ferroelectric orthorhombic HfO2, Ti_Hf-N_O complex, charge 0, spin 1/2, on the O site with 3 Hf at a mean 2.10 Å, about C1 symmetry, nucleus: O with 2 Hf at 2.04 to 2.14 Å and 1 Ti at 2.07 Å, 2.61 Å from the atom with the most spin
functional: r²SCAN on HSE06 geometries
remark: this charge is never the stable one; the electron may be partly the host's own
CQ(¹⁷O): 1.63 MHz
Voronoi spin population of the atom: 0.041 electrons

monoclinic ZrO2, Cl_O-C_O complex, charge -2, spin 1/2, on the O site with 4 Zr at a mean 2.21 Å and the O site with 3 Zr at a mean 2.09 Å, about C1 symmetry, nucleus: O with 4 Zr at 2.15 to 2.28 Å, 3.75 Å from the atom with the most spin
functional: r²SCAN on HSE06 geometries
remark: the sign means little, as η is near 1
CQ(¹⁷O): -0.38 MHz

HfZrO4 (Pc), W on Hf's site next to a vacancy of Hf, polar orthorhombic phase, Hf and Zr in alternate (001) planes, charge -1, spin 1/2, about C1 symmetry, nucleus: O with 2 Zr at 2.15 to 2.28 Å, 2 Hf at 2.17 to 2.25 Å and 1 O at 2.23 Å, 2.23 Å from the atom with the most spin
functional: r²SCAN on HSE06 geometries
remark: this charge is never the stable one
CQ(¹⁷O): -2.18 MHz
Voronoi spin population of the atom: 0.165 electrons

corundum (Al2O3), Tc_Al, charge +2, spin 1, about C1 symmetry, nucleus: O with 1 Tc at 1.87 Å and 3 Al at 1.91 to 2.11 Å, 1.87 Å from the atom with the most spin
functional: PBEsol on HSE06 geometries
remark: the sign means little, as η is near 1
CQ(¹⁷O): 2.66 MHz